Computed values

- Li3 Ni2 O6 Sb1 [C2/m, #12], C2/m order with 56% unlike pairs: SCAN (remark: doubtful: it includes the strain energy of another functional's geometry) energy relative to the C2/m ordering with 67% unlike pairs 45.35 meV atom⁻¹